First-principles data

## the aqueous equilibrium HCl ⇌ Cl⁻ + H⁺
PBE0-D3(BJ)/SMD//B3LYP-D4 with no outer waters and a literature proton hydration energy results
remark: the same calculation in ωB97M-V/SMD missed its lab check; the method's mean absolute error on like measurements is 3.8 log units
pKa at 25 °C: 0.7

## F on O's site in amorphous In-Ga oxide (In:Ga = 1:1), at an O site originally bonded to Ga at 1.84 Å, Ga at 1.86 Å, In at 2.08 Å
DD-PBE0 results
remark: a learned potential made the glass; not checked against measurements; one site in one model
reaction energy of filling the O vacancy (negative if favourable) (from ½F2, charge 0 when empty and +1 when filled, Fermi level at the conduction band minimum): -4.14 eV
reaction energy of filling the O vacancy (negative if favourable) (from ½F2, charge +2 when empty and +1 when filled, Fermi level at the conduction band minimum): -4.10 eV

## indium zinc oxide (amorphous, 1 In per 1 Zn), O atom (neighbours In at 2.08 Å (which has 5 O), In at 2.10 Å (5 O), In at 2.21 Å (6 O), In at 2.29 Å (5 O)), defect-free, quenched sample 3, 1 eV broadening, energy scale calibrated to ZnO's measured peak
LAK with a full core hole on r²SCAN geometries results
remark: not checked against measurements; a learned potential made the glass
peak cross-section of the O K-edge absorption (1st of 3 peaks): 1.03 Mb
peak cross-section of the O K-edge absorption (2nd of 3 peaks): 0.64 Mb
peak cross-section of the O K-edge absorption (3rd of 3 peaks): 0.51 Mb

## Si in Fd-3m, Si primary knock-on atom (PKA), bonded to 4 Si, 144-atom cell at 0 K, kicked about 3° off [111], 3° from pointing at a bonded neighbour, on a line that passes 0.1 Å from the Si atom 2.4 Å ahead, one trajectory after a recoil of 13.1 eV
r²SCAN molecular dynamics results
distance of the struck atom from its site (at 36.44 fs): 0.55 Å
distance of the struck atom from its site (at 55.87 fs): 0.13 Å
distance of the struck atom from its site (at 84.31 fs): 0.14 Å

## Ru(C2H5)(CO)2 adsorbed on Ru(10-15)
rev-vdW-DF2 results
net Bader charge on the adsorbate: -0.85 e
work function change on adsorption (one adsorbate per 1.35 nm²): -0.04 eV
highest harmonic wavenumber of the adsorbate: 2956 cm-1

## single I dopant replacing a host atom 1.8 Å under the Cu(100) surface
RPBE on rescaled rev-vdW-DF2 geometries results
remark: the same calculation in rev-vdW-DF2 missed its lab check on pure metals; metastable, as the impurity lies over 1 eV lower away from the site
substitution energy (I taken from gaseous HI minus ½ H2, Cu returned to solid Cu): 2.83 eV
segregation energy (from the like site 5.4 Å deep, negative if this site is favored): 0.15 eV

## a-HfO<sub>2</sub> with an OH site density of 6.7 sites/nm², H2 adsorbed on a full inhibitor layer of acetylacetone (enol) (bound by Hacac + OH* → C5H7O2* + H2O; 3.3 per nm²), 1.19 nm² cell, gas at 10 Pa
transition-state theory on rev-vdW-DF2//r²SCAN+rVV10 results
remark: r2SCAN+rVV10 missed its lab check on layers' densities and losses; one patch of a glass that a learned potential made
log10 of the equilibrium fractional coverage by the intact molecule, ignoring reactions (250 °C): -8.3

## Rh self-diffusion along the Σ7 (321)[-111] symmetric tilt grain boundary in fcc Rh
DFT (PBEsol) results
remark: the same calculation in r2SCAN missed its lab check
activation energy including any defect formation (along [-111]): 1.72 eV
activation energy including any defect formation (along [1-45]): 2.06 eV
activation energy in the easiest direction minus the bulk's: -2.36 eV